{"compound": "hexagonal WSeTe", "space_group": "P-6m2, #187", "system": "(0001) biaxial strain, ε = +1%", "method": "PBE+D3(BJ)", "theoretical Eg [eV]": 0.61}